DFT results

[HSE06] orthorhombic BeMgC4 in Cmmm, no. 65 (remark: doubtful: it includes the strain energy of another functional's geometry): energy of mixing from MgC2 and BeC2 in the P42/mnm structure = 4.968 meV/atom